{"formula": "Cs4MgCl6", "sg": "R-3c, no. 167", "xc": "r2SCAN+rVV10", "G-modulus [GPa]": 10, "Young's modulus E [GPa]": 25}
{"formula": "TiV2Mn2(101) slab", "sg": "I4/mmm, no. 139", "xc": "r²SCAN", "work function Φ [eV]": 3.84}
{"formula": "TlPaO4", "sg": "I41/a, no. 88", "xc": "r²SCAN", "formation energy from the elements [eV/atom]": -2.55}
{"formula": "Mn2SnO6", "sg": "P-31m", "case": "start: r²SCAN", "xc": "spin-polarised G0W0@r2SCAN", "energy of the lowest unoccupied d state above the CBM (G0W0 from r2SCAN) [eV]": 0.00}
{"formula": "α-B6O", "case": "neutral Vac(B) center", "xc": "r²SCAN", "vacancy-induced change in total magnetic moment [μ_B]": 1}
{"formula": "NiPd3", "sg": "I4/mmm", "case": "(112) surface", "xc": "RPBE", "energy of hydrogen adsorption with the revised Perdew–Burke–Ernzerhof (RPBE) functional [eV]": -0.35, "energy of oxygen adsorption with the revised Perdew–Burke–Ernzerhof (RPBE) functional [eV]": 1.05, "RPBE adsorption energy of H relative to that of O [eV]": -1.40}
{"formula": "Zr2Sn(11-20) slab", "sg": "P63/mmc, no. 194", "xc": "r²SCAN", "work function Φ [eV]": 4.06}
{"formula": "Mo4Co3", "sg": "P6/mmm, no. 191", "xc": "r²SCAN", "magnetization M [μB/atom]": 0.69}